Computed values

r2SCAN run on Ba4CuAu3 [Pmm2] finished: average QTAIM atomic volume of Ba = 31.3 Å³, average QTAIM atomic volume of Cu = 30.6 Å³, average QTAIM atomic volume of Au = 37.4 Å³
r2SCAN+rVV10 run on C8H18I4Si2 [P-1] finished: average QTAIM atomic volume of Si = 11.2 Å³, average QTAIM atomic volume of C = 9.5 Å³, average QTAIM atomic volume of H = 7.2 Å³, average QTAIM atomic volume of I = 50.5 Å³